Computed values

Ni₂CuGa₃ (space group P3̄m1) | SCAN | near-Fermi-level density of states (DOS, window half-width ≈ 0.2 eV): 0.282 states/eV per atom
tantalum nitride (space group P6₃/mmc) | AM05 | near-Fermi-level density of states (DOS, window half-width ≈ 0.4 eV): 0.180 states/eV per atom
B2 NiMn (space group Pm-3m), -1.6% uniaxial strain along [110] | HSE06 | softest optical mode frequency at q = 0 (negative if unstable): 250.3 cm⁻¹
LiMg2AlTe4 (space group I-42m), at 1.5 GPa | HSE06 | calculated bandgap energy: 3.24 eV
rock-salt TaC (space group Fm-3m), -1.5% biaxial strain in the (110) plane | SCAN | near-Fermi-level density of states (DOS, window half-width ≈ 0.2 eV): 0.294 states/eV per atom | average vF: 10.01 10⁵ m/s
SrAlPt₂Ga₄ (space group Amm2) | PET-OMat-S (machine-learned potential) | enthalpy of formation: -0.51 eV atom⁻¹
Nb3Se (space group Pm-3n) | MS-PBEl | near-Fermi-level density of states (DOS, window half-width ≈ 0.2 eV): 0.606 states/eV per atom
CsKH₂Br₄ (space group I422), at the lattice parameters of CsKH₂Cl₄ | HSE06 | average nearest-neighbor distance: 2.130 Å | mean radius of the first coordination shell around the bromine site: 1.685 Å